First-principles data

Co2AuTe4 (space group #141), neutral H interstitial, simulation box of 28 atoms by r2SCAN meta-GGA => DOS within ~0.4 eV of EF 0.313 states/eV per atom
ScIrSn (space group #129) by HSEsol => DOS within ~0.4 eV of EF 0.213 states/eV per atom
TiRu3Al2 (space group #123), neutral Al-on-Ru antisite (next to 8 Al), simulation box of 24 atoms by r2SCAN meta-GGA => DOS within ~0.4 eV of EF 0.397 states/eV per atom
CaLaCo4P4 (space group #123) by r2SCAN+rVV10 => DOS within ~0.4 eV of EF 0.517 states/eV per atom, spin polarization near the Fermi level 15.48 %, highest spin magnetic moment among all atomic sites 0.755 μB
Ag4SnSe5 (space group #87) by r2SCAN+SOC => DOS within ~0.4 eV of EF 0.420 states/eV per atom
Hf2Zr3CrN6 (space group #164), Mo replacing Hf, on 1 of 6 sublattice sites by GGA-PBEsol => DOS within ~0.4 eV of EF 0.307 states/eV per atom, spin polarization near the Fermi level -12.24 %, highest spin magnetic moment among all atomic sites 1.805 μB
YAgCu (space group #107), Ca replacing Y, on 1 of 9 sublattice sites by GGA-PBEsol => DOS within ~0.4 eV of EF 0.419 states/eV per atom
AlB2-type ScB2, Ba replacing Sc, on 1 of 8 sublattice sites by HSE06 hybrid DFT => DOS within ~0.4 eV of EF 0.227 states/eV per atom
Sr3Ag2 (space group #148), Ba replacing Sr (14-fold site), dopant: Ba, 5.56% by GGA-PBEsol => DOS within ~0.4 eV of EF 0.763 states/eV per atom
MgPd3In3 (space group #166), Ga replacing In, on 1 of 12 sublattice sites by rev-vdW-DF2 => DOS within ~0.4 eV of EF 0.402 states/eV per atom
Ti4GaC2 (space group #63), neutral Ti vacancy (4-fold site), simulation box of 42 atoms by r2SCAN+SOC => DOS within ~0.4 eV of EF 0.510 states/eV per atom
RhCo6Ni2Al3 (space group #69), neutral Al-on-Co antisite (next to 4 Al, 4 Co and 4 Ni), simulation box of 36 atoms by r2SCAN meta-GGA => DOS within ~0.4 eV of EF 0.718 states/eV per atom, spin polarization near the Fermi level -51.15 %, net spin magnetic moment per cell 32.51 μB, highest spin magnetic moment among all atomic sites 1.924 μB
TaNbNi2Al4 (space group Cm), Zr substituting for Ta, 1 in 4 by r2SCAN meta-GGA => DOS within ~0.4 eV of EF 0.609 states/eV per atom
W3Si5C8 (space group #6), N replacing C (site 6 of 8), on 1 of 16 sublattice sites by GGA-PBEsol (remark: doubtful: the cells may differ in a second way, such as a distortion that only some of them made, so their differences needn't come from the stated change) => DOS within ~0.4 eV of EF 0.330 states/eV per atom
SrNi2Zn3 (space group #191), Co replacing Ni, on 1 of 12 sublattice sites by r2SCAN+rVV10 => DOS within ~0.4 eV of EF 0.498 states/eV per atom
TiCrCo2 (space group #123), neutral Cr-on-Ti antisite, simulation box of 32 atoms by GGA-PBEsol => DOS within ~0.4 eV of EF 0.802 states/eV per atom, spin polarization near the Fermi level 50.66 %, net spin magnetic moment per cell 33.7 μB, highest spin magnetic moment among all atomic sites 2.157 μB